DFT results

Si(111) with one H on each top Si atom, etch step (*Si)GeBr3 + H(g) → *Si• + GeHBr3(g) (H• breaking the last Ge-Si back bond, from the Ge side), surface area of 1.15 nm² per cell
functional: rev-vdW-DF2//r2SCAN+rVV10
remark: r2SCAN+rVV10 missed its lab check on barriers; its electronic state is in doubt; semilocal DFT tends to lower or remove radicals' barriers; the saddle covers only a later part of the step; the saddle covers only part of the step
reverse barrier (from the adsorbed products): 0.54 eV